{"compound": "In6GaAlN8", "space_group": "Cm, monoclinic", "system": "neutral vacancy on the nitrogen sublattice (site 4 of 8), 32 atoms per supercell", "method": "PBEsol", "theoretical widest gap near the Fermi level [eV]": 1.158, "theoretical gap between filled and empty levels [eV]": 0.000}
{"compound": "orthorhombic chromium monoboride (100)", "system": "8.7 Å thick", "method": "OFR2", "remark": "doubtful: it includes the strain energy of another functional's geometry", "surface energy [J/m2]": 4.3}
{"compound": "TiCuAl4", "space_group": "I4/mmm", "system": "neutral N interstitial, 24-atom cell, from the pure elements", "method": "PBEsol", "defect formation energy [eV]": -2.3}
{"compound": "WSi3C4", "space_group": "Cm", "system": "(010) surface, 6.2 Å film", "method": "PBEsol", "surface energy [J/m2]": 2.2}